First-principles data

1. third saddle point along the reaction path for Sn–O bond rupture by H3PO4 in water-solvated Sn(OH)3-OSn(OH)3 (cluster model for SnO2), 1 further explicit water, etchant at 1 mol/L, a path on which the metal first binds the new group; at this point: Sn-O breaks: B3LYP-D4/C-PCM Sn-O bond distance (bond to the leaving group) 3.204 Å, magnitude of the unstable-mode frequency 62 1/cm
2. the second transition state in the aqueous cleavage of the Sn-O bond of Sn(OH)F2-OSn(OH)3 (a cluster model of SnO2) by F⁻, 3 further explicit waters, etchant at 1 mol/L, a path on which the metal first binds the new group; at this point: Sn-O breaks: B3LYP-D4/C-PCM Sn-O bond distance (bond to the leaving group) 3.300 Å, magnitude of the unstable-mode frequency 43 1/cm
3. first transition state in the aqueous cleavage of the Sn-O bond of Sn(OH)3-OSn(OH)2CH3 (a cluster model of a tin-oxo resist) by HF with H3O⁺, 3 further explicit waters, etchant at 1 mol/L, its parts already together, a path on which the metal first binds the new group; at this point: Sn-F forms and H transfer: B3LYP-D4/C-PCM Sn-O bond distance (bond to the leaving group) 2.177 Å, magnitude of the unstable-mode frequency 67 1/cm, tin–fluorine separation along the forming bond 3.162 Å, bond angle between the attacking and departing groups 88 °
4. transition state in the aqueous cleavage of the Sn-O bond of Sn(CH3)(OH)2-OSn(OH)2CH3 (a cluster model of a tin-oxo resist) by water (helped by NH3), 3 further explicit waters, etchant at 1 mol/L, hydrolysis; at this point: Sn-O breaks: B3LYP-D4/C-PCM Sn-O bond distance (bond to the leaving group) 2.698 Å, magnitude of the unstable-mode frequency 74 1/cm
5. second transition state of F⁻ attack on the SnO model cluster Sn(OH)-OSnOH in aqueous solution (Sn–O cleavage pathway), 3 further explicit waters, etchant at 1 mol/L, a path on which the metal first binds the new group; at this point: Sn-O breaks: B3LYP-D4/C-PCM Sn-O bond distance (bond to the leaving group) 3.273 Å, magnitude of the unstable-mode frequency 45 1/cm